{"formula": "zinc oxide (ZnO)", "case": "Mo_Zn, charge +2, spin 1, about C3v symmetry, nucleus: Zn with 4 O at 1.93 to 2.05 Å, 3.36 Å from the atom with the most spin, mean of 6 alike", "xc": "DD-PBE0 on HSE06 geometries", "remark": "the isotropic part lacks core polarization", "isotropic ⁶⁷Zn hyperfine coupling a [MHz]": 1.70, "axial ⁶⁷Zn hyperfine coupling b (A∥ = a + 2b) [MHz]": 0.15}
{"formula": "beta-silicon carbide", "case": "Zn_Si, 3C polytype, charge -1, spin 1/2, about C3v symmetry, nucleus: Zn with 4 C at 2.01 to 2.19 Å, part of the defect, 2.19 Å from the atom with the most spin", "xc": "r2SCAN on HSE06 geometries", "remark": "the isotropic part lacks core polarization", "isotropic ⁶⁷Zn hyperfine coupling a [MHz]": -34.1, "axial ⁶⁷Zn hyperfine coupling b (A∥ = a + 2b) [MHz]": 11.3}